Simulation summary

Calculations on the CoNi3Cu2 (0001) surface [P-3m1, trigonal] (t_film = 6.1 Å) with HSE12s yield a theoretical E_gap of 0.00 eV.
With rMS-RPBEl, we obtain for the MoMnFeAl (110) surface [F-43m, cubic] (t_film = 6.1 Å) a theoretical E_gap of 0.00 eV.
Calculations on Sc2IrNi3 [R-3m, rhombohedral] with PBEsol yield a theoretical E_gap of 0.00 eV.
Calculations on Zr2Ni2GaSb [I-42d, tetragonal] with r2SCAN yield a theoretical E_gap of 0.71 eV.